First-principles data

Na₂CO₂(C₂O₄) [P1̄, No. 2] by PBE0 -> computed least direct gap 6.23 eV, density 2.10 g/cm³, energy above competing phases 54 meV/atom